compound & system & theory & remark & result \\
\hline
vacuum-separated Hf$_{0.5}$Zr$_{0.5}$O$_{2}$ (111) slab containing 5 cation layers and constructed from the monoclinic structure (space group P21/c) & Hf/Zr/Hf/Zr plane sequence, 4 substitutional NH on O sites per side per 49 Å² cell & LDA on r2SCAN+rVV10 geometries & not checked against measurements; sensitive to the arrangement of H & absolute vacuum-level difference between the two surfaces 0.03 eV \\
a free-standing (011) film of 8 cation layers cut from non-polar orthorhombic (Pbcn) ZrO2 & indexed on a 5.0 × 5.6 × 5.2 Å cell, with 3 H2O taken up on each face per 38 Å² cell & r2SCAN on r2SCAN+rVV10 geometries & not checked against measurements; the Pbcn crystal isn't quite a minimum; sensitive to the arrangement of H & absolute vacuum-level difference between the two surfaces 0.53 eV \\
vacuum-separated HfO$_{2}$ (110) slab containing 8 cation layers and constructed from the monoclinic structure (space group P21/c) & each surface carrying 1 added H$_{2}$O per 38 Å² & PBEsol on r2SCAN+rVV10 geometries & not checked against measurements; sensitive to the arrangement of H & absolute vacuum-level difference between the two surfaces 0.00 eV \\
free-standing α-Ga$_{2}$O$_{3}$(01$\bar{1}$2) thin film (corundum, R$\bar{3}$c, 8 cation layers) & top and bottom surfaces each with 1 HF added per 27 Å², Miller indices of the 5.0 × 5.0 × 13.4 Å cell & r2SCAN+rVV10 & not checked against measurements; sensitive to the arrangement of H & absolute vacuum-level difference between the two surfaces 0.00 eV; ionization energy shift with respect to the bare film (referenced to the bulk band edge, average of both faces) 1.32 eV \\
free-standing α-Al$_{2}$O$_{3}$(11$\bar{2}$0) thin film (corundum, R$\bar{3}$c, 6 cation layers) & top and bottom surfaces each with 1 H$_{2}$O added per 36 Å², Miller indices of the 4.8 × 4.8 × 13.0 Å cell & PBEsol on r2SCAN+rVV10 geometries & not checked against measurements; sensitive to the arrangement of H & absolute vacuum-level difference between the two surfaces 0.00 eV \\
freestanding anatase-phase (I41/amd) TiO$_{2}$ nanosheet with (001) faces and 6 cation layers & double-sided adsorption, 6 H$_{2}$O per side per (2×2) cell of 57 Å² & LDA on r2SCAN+rVV10 geometries & not checked against measurements; some molecules are loosely bound and turn easily; sensitive to the arrangement of H & absolute vacuum-level difference between the two surfaces 0.09 eV \\
a free-standing (100) film of 6 cation layers cut from cubic (fluorite, Fm-3m) CeO2 & with 3 H2O taken up on each face per 29 Å² cell & r2SCAN on r2SCAN+rVV10 geometries & not checked against measurements; some molecules are loosely bound and turn easily; sensitive to the arrangement of H & absolute vacuum-level difference between the two surfaces 0.28 eV \\
a free-standing (110) film of 10 cation layers cut from rock salt (Fm-3m) MgO & 2×2 cell, with 1 H2O taken up on each face per 50 Å² cell & LDA on r2SCAN+rVV10 geometries & not checked against measurements; sensitive to the arrangement of H & absolute vacuum-level difference between the two surfaces 0.01 eV \\